We ran optB88-vdW//rev-vdW-DF2 on O$_{3}$* → O$_{2}$* + O* on Ru(0001) precovered with 9.8 O/nm² (slab area 1.02 × 10⁻¹⁴ cm² per cell) (remark: the same calculation in rev-vdW-DF2 missed its lab check on clean surfaces' barriers; any barrier to entering the layer is left out; no saddle was found on the path) and found that its highest energy on the proposed pathway, relative to the vapor-phase reactant is -2.68 eV.

We ran RPBE//rev-vdW-DF2 on SiH$_{2}$I$_{2}$* scission to SiH$_{2}$I* + I* on Si-terminated CoSi$_{2}$ (111) precovered by 4.0 C5H5 (Cp) nm⁻² (slab area 1.49 × 10⁻¹⁴ cm² per cell) (remark: the layer has a lower arrangement that the search missed; a lower path may have been missed; no saddle, and the path may rise further) and found that its highest energy on the proposed pathway, relative to the vapor-phase reactant is 2.35 eV.